First-principles data

Crystal & Space group & Case & Functional & Remark & Result \\
\hline
ordered Hf0.5Zr0.5O2 & Pc & W at the Hf position (W_Hf), total magnetic moment 1 μB for q = +1 and 2 μB for q = 0 & HISS & this method missed its lab check & transition level ε(+/0) measured from the VBM 3.87 eV; transition level ε(+/0) measured down from the CBM 2.62 eV \\
gaseous SiH3(CF3) & - & name: (trifluoromethyl)silane & B2GP-PLYP-D3(BJ)//ωB97X-D3(BJ) & the ion is at best metastable & adiabatic electron affinity (AEA) -0.55 eV \\
β-SiC & - & Rh at the Si position (Rh_Si), ground-state structure at each charge state q & HSE06 & the spin is unsure; not checked against measurements & formation enthalpy change ΔHf of the defect (q = -1, EF = E_VBM) at +1.5% hydrostatic volumetric strain -127 meV \\
reaction Ru(C6H6)* → Ru(cyclo[CCHCHCHCHCH])* + H* on Ru(0001) & - & - & rev-vdW-DF2 & - & C–H distance in the transition state, breaking bond 1.52 Å; ν_imag of the transition state (magnitude, slab frozen) 780 1/cm; q_Bader(ads) at the TS -0.03 e; ZPE correction to the forward barrier -0.20 eV \\
pristine (0001) face of the α polymorph of Al2O3 & - & ordered monolayer of the thiol C8H18S (R-SH → RS* + H*, R = octyl, H* on a surface anion), 3.41 molecules/nm², 2 per cell & BEEF-vdW on rev-vdW-DF2 geometries & this kind of calculation missed its lab check; such changes were mostly too negative & change in work function after coating, taken as the vacuum-level step with band bending neglected 1.08 eV \\
amorphous SiO2 with 4.1 OH/nm² & - & reaction [C4H7O2]* + MoO2Cl2 → Cl* + [C4H7O2]MoO2Cl at a full inhibitor layer of butanoic acid (bound by nPrCOOH + OH* → C4H7O2* + H2O; 3.4 per nm²), less one molecule per cell,, supercell area of 1.45 nm² & optB88-vdW//r2SCAN+rVV10 & not checked against measurements; one patch of a glass that a learned potential made; the separated products may be too high; the slab has a lower form & reaction energy between isolated reactants and isolated products 0.89 eV \\
polar orthorhombic (Pca21) ZrO2 with Ca on 3.12% of the cation sites and compensating vacancies on 1.56% of the O sites & - & (001) film at -2% biaxial strain, one quasi-random Zr31CaO63 cell & PBEsol & not checked against measurements & a lattice parameter 5.154 Å; lattice constant b 4.953 Å; lattice parameter c 5.162 Å \\
gas-phase dissociative electron attachment e⁻ + MgH(NEtMe) → MgH⁻ + NEtMe & - & - & CCSD(T)//ωB97X-D3(BJ) & not checked against measurements & 0 K thermochemical threshold energy 2.22 eV \\
gas-phase dissociation B(OEt)2⁺ → B(OEt)⁺ + OEt & - & - & ωB97M-V//ωB97X-D3(BJ) & not checked against measurements; a structure keeps a stray imaginary mode & 0 K dissociation energy 6.67 eV \\
gas-phase reaction e + PbF3 → PbF2 + F⁺ + 2e & - & - & PBE0-D3(BJ)//ωB97X-D3(BJ) & not checked against measurements & 0 K thermochemical threshold energy 18.90 eV \\
TiBr(ads) on Si-terminated TiSi2(111), C54 phase & - & - & RPBE//rev-vdW-DF2 & the same calculation in rev-vdW-DF2 missed its lab check & reaction energy of formation from solid titanium, gaseous HBr and gaseous H2 -2.24 eV \\
(0001) face of beta-Si3N4 bearing 6.0 fluorine atoms and 6.0 NH groups per square nanometer & - & etch step (*N)2(*NH)SiF + CHF3(g) → (*N)2SiF2···*NH(CHF2) (CHF3 adding across the Si-N back bond (to *NH)), in-plane cell area of 1.50 nm² & transition-state theory on RPBE//r2SCAN+rVV10 & r2SCAN+rVV10 missed its lab check on barriers & base-10 logarithm of the reaction rate in s⁻¹ per unoccupied site, starting from the gaseous reactant at 1 Torr and 25 °C -76.2; base-10 logarithm of the reaction rate in s⁻¹ per unoccupied site, starting from the gaseous reactant at 1 Torr and 250 °C -43.4; base-10 logarithm of the reaction rate in s⁻¹ per unoccupied site, starting from the gaseous reactant at 1 Torr and 600 °C -25.8 \\
a-InGaZnO (In:Ga:Zn = 10:1:1) & - & In atom (neighbours O at 2.08, 2.13, 2.13 and 2.27 Å; H at 1.84 Å; nearest metal In at 3.31 Å; 1.84 Å from the defect) at an O vacancy holding one H (charge +1; as H on metal; the missing O was bonded to 4 In; nearest metals In at 2.1 Å, In at 2.2 Å, In at 2.3 Å, In at 2.6 Å and In at 3.5 Å) & LAK ΔSCF on r2SCAN geometries & not checked against measurements; a learned potential made the glass; without the cell's charged background, about 0.2 eV higher per unit of positive charge & ΔBE(In 3d) relative to the In mean in the defect-free film 0.31 eV \\
gaseous MoF2Cl2 & - & name: dichlorodifluoromolybdenum & PBE0-D3(BJ)//ωB97X-D3(BJ) & not checked against measurements & IP_vert 9.39 eV; adiabatic IP 9.06 eV; vertical first electron affinity 1.47 eV; adiabatic electron affinity (AEA) 2.49 eV; vertical detachment energy of the anion 3.62 eV \\
a-InGaZnO (In:Ga:Zn = 4:2:3) & - & O atom (bonded to 1 Ga and 1 Zn; to 1 Ga and 2 Zn without the defect; 3.37 Å from the defect) at an O vacancy (charge 0; the missing O was bonded to 2 In and 2 Zn; nearest metals In at 2.1 Å, Zn at 2.1 Å, Zn at 2.6 Å, In at 3.2 Å and In at 3.5 Å) & HSE06 on r2SCAN geometries & such values missed their lab check; a learned potential made the glass; it may ionize in a larger cell; includes a lasting rearrangement of the glass & NQCC C_Q for ¹⁷O -4.30 MHz \\
otherwise H-terminated Si(001)-(2×1) & - & reaction Cl* + H* → HCl(g) (recombinative desorption) at the two atoms of one dimer (Ge-Cl and Ge-H), surface supercell of 2.36 nm² & HSE06-D3(BJ)//r2SCAN+rVV10 & not checked against measurements & net reaction energy to the desorbed, separated products 2.19 eV; E_rxn, adsorbed final state, no desorption 1.85 eV; E_des of the gaseous product 0.34 eV \\
Au atom dissolved interstitially in amorphous Ti37Al27C36 & - & relaxation started from the biggest holes in the network, averaged over sites & RPBE on r2SCAN geometries & the same calculation in r2SCAN missed its lab check; a learned potential made the glass; single hops understate the barrier to diffusion & minimum single-hop barrier 0.84 eV; dissolution energy at the saddle point of the lowest-barrier hop, relative to bulk Au 0.50 eV \\
the gas-phase reaction Al(dmap)Cl2 → Al(CH3N(CH2)CH3)Cl2 + CH3CHO & - & dmap: 1-dimethylamino-2-propoxide & ωB97M-V//PBE0-D3(BJ) & not checked against measurements & 298 K enthalpy of reaction 272.4 kJ mol⁻¹ \\
HCHO on the fully Si–H terminated Si(111) surface & - & molecular adsorption, coverage 0.87 nm⁻² & RPBE-D3//r2SCAN+rVV10 & not checked against measurements & E_slab+ads − E_slab − E_ads,free -0.15 eV \\
Ge & - & F interstitial paired with the F interstitial (F_i–F_i), at the experimental lattice parameters, charge state 0 & r2SCAN & such values missed their lab check; one k-point can split like atoms by about 0.3 eV & initial-state Ge 2p core-level shift (CLS) in binding energy vs. pristine bulk, mean over 2 atoms 1.7 Å from the defect centre 0.58 eV; initial-state Ge 2p core-level shift (CLS) in binding energy vs. pristine bulk, mean over 4 atoms 3.1 Å from the defect centre -0.05 eV; initial-state Ge 2p core-level shift (CLS) in binding energy vs. pristine bulk, mean over 2 atoms 3.4 Å from the defect centre -0.27 eV; initial-state Ge 2p core-level shift (CLS) in binding energy vs. pristine bulk, mean over 4 atoms 4.1 Å from the defect centre 0.06 eV; initial-state Ge 2p core-level shift (CLS) in binding energy vs. pristine bulk, mean over 2 atoms 4.2 Å from the defect centre 0.01 eV; initial-state Ge 2p core-level shift (CLS) in binding energy vs. pristine bulk, mean over 2 atoms 5.3 Å from the defect centre -0.17 eV \\
H + Cl system (two neutral atoms in free space) & - & lowest-energy electronic solution found, vs. two non-interacting atoms & scalar-relativistic r2SCAN & not checked against measurements & energy relative to the separated atoms at R = 0.25 Å 285.5 eV; energy relative to the separated atoms at R = 0.3 Å 202.4 eV; energy relative to the separated atoms at R = 0.35 Å 148.0 eV; energy relative to the separated atoms at R = 0.4 Å 109.4 eV; energy relative to the separated atoms at R = 0.45 Å 80.95 eV; energy relative to the separated atoms at R = 0.5 Å 59.57 eV \\
amorphous indium gallium zinc oxide with In:Ga:Zn = 5:1:6 & - & - & G0W0 from r2SCAN & a learned potential made the glass; larger cells give narrower gaps & calculated electronic band gap, tail states included 2.51 eV \\
polar orthorhombic (Pca21) ZrO2 with Sc on 12.5% of the cation sites and Nb on 12.5% of the cation sites & - & unstressed, disorder represented by a single Zr24Sc4Nb4O64 quasirandom cell & r2SCAN+rVV10 & not checked against measurements & a lattice parameter 5.249 Å; lattice constant b 5.027 Å; lattice parameter c 5.058 Å \\
an isolated pair of neutral Ar and Tc atoms & - & lowest electronic state found, spin-unrestricted & scalar-relativistic PBE0 & unlike r2SCAN's & number of unpaired electrons (nα − nβ) at r = 2 Å 3 \\